Task: estimate the r²SCAN result for Cu at the fcc Al Σ9 (221)[1-10] symmetric tilt GB (substituting for Al 3.9 Å from the boundary plane, one solute atom per 0.96 nm²) (remark: this method missed its lab check).
Answer: solute segregation energy, referenced to a substitutional site in bulk Al (negative values favour segregation) 0.03 eV